{"compound": "HfTiAu2", "space_group": "C2/m", "system": "+1.2% uniaxial strain along [100]", "method": "r²SCAN", "atomic volume [Å^3/atom]": 18}